According to r2SCAN+rVV10, Si7AsH7 [P1] has a VB1–VB2 splitting at the VBM of 0.72 eV, a minimum CB to CB+1 separation ΔE_min around the CBM of 0.53 eV and a smallest energy separation to the next band among states near the valence band maximum of 0.61 eV.

According to GGA-PBE, Cs2GeI4 [Cmcm] has a VB1–VB2 splitting at the VBM of 0.34 eV and a smallest energy separation to the next band among states near the valence band maximum of 0.10 eV.

At the r2SCAN+rVV10 level, ordered ZrI1.5Cl0.5 [Pmn21] shows a VB1–VB2 splitting at the VBM of 0.35 eV, a minimum CB to CB+1 separation ΔE_min around the CBM of 0.00 eV, a smallest energy separation to the next band among states near the valence band maximum of 0.14 eV and an average in-plane hole effective mass of 1.06 m_e.

According to r²SCAN, lanthanum zinc oxide (La2ZnO4) [I4/mmm] has a VB1–VB2 splitting at the VBM of 2.20 eV, a minimum CB to CB+1 separation ΔE_min around the CBM of 1.17 eV and a smallest energy separation to the next band among states near the valence band maximum of 1.81 eV.